Calculated properties

[r2SCAN+D4] Sb₃Se₄ (space group R-3m), (01-15)-oriented surface: surface energy = 0.10 J/m2
[DFT (r2SCAN)] Sr₂VCl₆ (space group P2₁/c), (10-4)-oriented surface: surface energy = 0.34 J/m2
[DFT (r2SCAN)] Pt₅CdP (space group P4/mmm), (113)-oriented surface: surface energy = 1.51 J/m2
[DFT (r2SCAN)] TaGa₂ (space group Cmmm), (311)-oriented surface: surface energy = 1.05 J/m2
[DFT (r2SCAN)] LiCuTa₂O₆ (space group R3), (01-15)-oriented surface: surface energy = 1.16 J/m2
[r2SCAN+D4] TbThC (space group R3m), (10-17)-oriented surface: surface energy = 1.15 J/m2
[DFT (r2SCAN)] SnGe₄O₉ (space group C2), (100)-oriented surface: surface energy = 0.84 J/m2
[DFT (r2SCAN)] LaGa₂ (space group P6/mmm), (11-22)-oriented surface: surface energy = 1.12 J/m2
[DFT (r2SCAN)] Ca₃₂Ti₇MoN₃₂ (space group P1), (1-10)-oriented surface: surface energy = 0.91 J/m2
[DFT (r2SCAN)] SrLaNi₈B₂ (space group P6/mmm), (11-20)-oriented surface, nonmagnetic calculation: surface energy = 1.85 J/m2
[DFT (r2SCAN)] FeCuGa (space group P4/nmm), (111)-oriented surface: surface energy = 1.48 J/m2
[DFT (r2SCAN)] half-Heusler TiPdSn (space group F-43m), (210)-oriented surface: surface energy = 1.72 J/m2
[DFT (r2SCAN)] SbB₃O₆ (space group C2), (111)-oriented surface: surface energy = 0.62 J/m2
[DFT (r2SCAN)] Ti6ON2 (space group P-31m), (2-1-11) surface: surface energy = 1.88 J/m2
[r2SCAN+rVV10] Hg8Zn3TiTe12 (space group P1), (100) surface: surface energy = 0.37 J/m2
[DFT (r2SCAN)] Y₂N (space group R-3m), (10-14)-oriented surface: surface energy = 1.04 J/m2
[DFT (r2SCAN)] Th₅AsS₄ (space group Immm), (010)-oriented surface: surface energy = 0.85 J/m2
[DFT (r2SCAN)] Sc₅Ge₃ (space group P6₃/mcm), (11-22)-oriented surface: surface energy = 1.45 J/m2
[DFT (r2SCAN)] cubic CaSiO₃ perovskite (space group Pm-3m), (221)-oriented surface: surface energy = 1.20 J/m2
[DFT (r2SCAN)] HfTa₃N₆ (space group P2₁/m), (20-1)-oriented surface: surface energy = 1.37 J/m2
[DFT (r2SCAN)] Mg4Ga8Sn4AsN15 (space group Cm), (51-1) surface (remark: may be polar): surface energy = 1.47 J/m2
[r2SCAN+rVV10] cubic SrTaO₃, (210)-oriented surface: surface energy = 1.37 J/m2
[r2SCAN+U+rVV10] GdV₂O₄ (space group Fddd), (001)-oriented surface: surface energy = 1.74 J/m2
[r2SCAN+rVV10] Sr₃Pd₂Ga₉ (space group Immm), (010)-oriented surface: surface energy = 0.97 J/m2
[DFT (r2SCAN)] Ba₄ZnSn₁₁O₁₆ (space group Pm), (001)-oriented surface: surface energy = 0.37 J/m2
[DFT (r2SCAN)] Ta₃B₄ (space group Immm), (101)-oriented surface: surface energy = 2.89 J/m2
[DFT (r2SCAN)] pyrochlore Gd₂Zr₂O₇, (211)-oriented surface: surface energy = 1.56 J/m2
[DFT (r2SCAN)] ZnBe₃Te₄ (space group P-43m), (310)-oriented surface (remark: perhaps lowered by a distortion): surface energy = 0.60 J/m2
[DFT (r2SCAN)] antiperovskite Sr₃SnO (space group Pm-3m), (110)-oriented surface: surface energy = 0.73 J/m2
[DFT (r2SCAN)] Cu₁₃Ge₂ (space group P-1), (010)-oriented surface: surface energy = 1.30 J/m2
[DFT (r2SCAN)] monoclinic RbTaO₃, (001)-oriented surface (remark: may be polar): surface energy = 1.04 J/m2
[DFT (r2SCAN)] PdV₂O₆ (space group P-1), (010)-oriented surface: surface energy = 0.52 J/m2